| compound | system | theory | remark | quadrupole coupling C_Q of ¹¹⁵In [MHz] |
|---|---|---|---|---|
| a-InGaZnO4 at a low density of 4.75 g/cm³ | In atom (bonded to 5 O and 1 H; to 6 O without the defect; 1.91 Å from the defect) at an O vacancy holding one H (charge +1; as H on metal; the missing O was bonded to 1 In and 3 Zn; nearest metals Zn at 1.9 Å, In at 1.9 Å, Zn at 2.0 Å, Zn at 3.1 Å and Zn at 3.2 Å) | LAK on r2SCAN geometries | such values missed their lab check, which had only other elements; a learned potential made the glass | -120 |